Calculated properties

Task: estimate the HISS result for an interstitial Co atom in monoclinic hafnium oxide (space group P21/c, monoclinic) (spin state with total moment 1 μB for defect charge -2 and 0 μB for defect charge -3) (remark: one charge is never the lowest (negative U); may be a broken-symmetry spin state; such barriers missed their lab check, and real ones can be far lower).
Answer: classical electron trapping barrier from configuration-coordinate potential energy curves, defect charge -2 before capture 0.10 eV and non-radiative electron-capture barrier by Marcus theory, starting from charge state -2 0.09 eV